Calculated properties

Q: What does r2SCAN + Landauer transport give for C at the Σ27 (115)[1-10] symmetric tilt grain boundary in fcc Cu (interstitial occupancy, solute areal density of 3.01×10¹⁴ cm⁻²) (remark: this method missed its lab check on pure metals' clean boundaries; may depend on the cell's size; the solute changed the boundary's structure; may not be converged)?
A: The solute contribution to the specific grain boundary resistance is 0.237 fΩ m², the specific resistance is 0.358 fΩ m², the 1 − T̄ (T̄ = mean electron transmission probability) is 28.8 % and the G/A (Landauer) is 0.8040 ×10¹⁵ S/m².

Task: estimate the LAK + Landauer transport result for interstitial O at the asymmetric 86° grain boundary (8 -9 1 5)/(4 -3 -1 -15) in hcp Ru (site ranked 3 of 143 from the most stable by a learned potential, 0.97 solute atoms per nm²) (remark: the same calculation in r2SCAN missed its lab check on pure metals' clean boundaries).
Answer: solute contribution to the specific grain boundary resistance 0.015 fΩ m², specific resistance 0.837 fΩ m², mean probability of electron backscattering into the (8 -9 1 5) grain for incidence from that grain 55.0 %, mean probability of electron backscattering into the (4 -3 -1 -15) grain for incidence from that grain 60.8 % and G/A (Landauer) 0.6922 ×10¹⁵ S/m²

Task: estimate the LAK + Landauer transport result for an C interstitial at the Σ3 (112)[1-10] symmetric tilt grain boundary of CsCl-type NiAl (segregant areal density 1.24 nm^-2) (remark: the same calculation in r2SCAN missed its lab check on pure metals' clean boundaries).
Answer: solute contribution to the specific grain boundary resistance 0.088 fΩ m², specific resistance 0.393 fΩ m², 1 − T̄ (T̄ = mean electron transmission probability) 29.1 % and G/A (Landauer) 0.7410 ×10¹⁵ S/m²

Q: What does PBEsol + Landauer transport give for B solute at the Σ19(116)[1-10] symmetric tilt GB in bcc Mo (interstitial occupancy, solute areal density of 1.63×10¹⁴ cm⁻²) (remark: the same calculation in r2SCAN missed its lab check on pure metals' clean boundaries; may not be converged)?
A: The solute contribution to the specific grain boundary resistance is -0.057 fΩ m², the specific resistance is 0.763 fΩ m², the 1 − T̄ (T̄ = mean electron transmission probability) is 49.2 % and the G/A (Landauer) is 0.6455 ×10¹⁵ S/m².

Q: What does PBEsol + Landauer transport give for aluminum at the (001) twist boundary (Σ5) of fcc rhodium (substituted for Rh, areal solute concentration 1.38 atoms/nm²) (remark: the same calculation in r2SCAN missed its lab check on pure metals' clean boundaries; may not be converged)?
A: The solute contribution to the specific grain boundary resistance is 0.038 fΩ m², the specific resistance is 0.460 fΩ m², the 1 − T̄ (T̄ = mean electron transmission probability) is 52.1 % and the G/A (Landauer) is 1.133 ×10¹⁵ S/m².

Q: What does LAK + Landauer transport give for P substituting for Si at the (131) twin boundary in C54 TiSi2 (2.74 solute atoms per nm², with a the shortest axis and c the longest) (remark: the same calculation in r2SCAN missed its lab check on pure metals' clean boundaries; may not be converged)?
A: The solute contribution to the specific grain boundary resistance is -0.030 fΩ m², the specific resistance is 1.88 fΩ m², the 1 − T̄ (T̄ = mean electron transmission probability) is 54.1 % and the G/A (Landauer) is 0.2882 ×10¹⁵ S/m².

Task: estimate the PBEsol + Landauer transport result for Mn on the Al site at the Σ3 (112)[1-10] symmetric tilt grain boundary of CsCl-type RuAl (segregant areal density 1.15 nm^-2) (remark: the same calculation in r2SCAN missed its lab check on pure metals' clean boundaries; what a magnetic solute adds depends strongly on the functional; the functionals differ on the solute's moment; may not be converged).
Answer: solute contribution to the specific grain boundary resistance 0.117 fΩ m², specific resistance 0.739 fΩ m², 1 − T̄ (T̄ = mean electron transmission probability) 50.2 % and G/A (Landauer) 0.6797 ×10¹⁵ S/m²